Simulation summary

crystal, symmetry, system, method, remark, C 1s EB(defective) − EB(pristine) in the initial-state picture for an atom 1.4 Å from the defect centre [eV], C 1s EB(defective) − EB(pristine) in the initial-state picture for an atom 2.2 Å from the defect centre [eV], C 1s EB(defective) − EB(pristine) in the initial-state picture for an atom 2.3 Å from the defect centre [eV], "initial-state C 1s BE shift vs. the perfect crystal (avg. of 2 atoms, 2.6 Å from defect center) [eV]", Si 2p EB(defective) − EB(pristine) in the initial-state picture for an atom 2.6 Å from the defect centre [eV], "initial-state Si 2p ΔBE referenced to the defect-free host (1 atom, distance to defect center 2.7 Å, algebraic minimum over 2 nonequivalent sites at that distance) [eV]"
4H-silicon carbide, "P63mc, hexagonal", "defect pair of B on the Si site and Sc on the Si site (B_Si–Sc_Si), 4H, q = 0, Si site (4 × C at 1.88–1.89 Å)", DFT (r2SCAN), such values missed their lab check, 1.75, 0.09, -0.01, -0.82, -0.20, -0.23